CoNiP [P4/nmm, No. 129], (100)-plane biaxial strain: +3%, cell clamped out of plane by DFT (PBEsol) => elastic strain energy 30.31 meV/atom, average in-plane stress (σ_xx + σ_yy)/2 (tensile > 0) 14.51 GPa
W2B3 [Imm2, No. 44], (100)-plane biaxial strain: +1%, cell clamped out of plane by r2SCAN meta-GGA => N(E) within ~0.2 eV of E_F 0.258 states/eV per atom, elastic strain energy 4.637 meV/atom, average in-plane stress (σ_xx + σ_yy)/2 (tensile > 0) 7.663 GPa
Ti4NbGa3 [I4/mmm, No. 139] by LAK => R at 589 nm 55.09 %, n(589 nm) 3.562, Im(ñ) at 589 nm 3.303, n(193 nm) 1.455, Im(ñ) at 193 nm 2.357
GaAlSb2 [P3m1, No. 156] by DFT (PBEsol) (remark: doubtful: the gap is so narrow that the bands may be inverted) => m_h* (harmonic average over directions) 0.092 m_0
Bi4Te2S [R-3m, No. 166], in the unit cell of Sb4Te2S by PET-OMat-S+D3(BJ) (machine-learned potential) (remark: doubtful: it relaxed to a cell whose proportions differ from the given one's by over 8%) => bulk modulus 73 GPa
AgZnPO4 [I-4, No. 82] by SevenNet-0 (machine-learned potential) => C44 24.16 GPa, ν_H 0.343, isotropic aggregate V_P 4.105 km s⁻¹, transverse wave speed c_T in a polycrystalline solid 2.009 km s⁻¹, Debye characteristic temperature from elastic data 276.6 K
Au5Ni4 [C2/m, No. 12], spin-paired calculation by DFT (PBEsol) => energy with respect to the ferromagnetically initialized state 2.89 meV per Ni atom
SrNiO3 [P63mc], -0.75% biaxial strain in the (11-20) plane by HSE06 hybrid DFT => volume 11.9 Å³/atom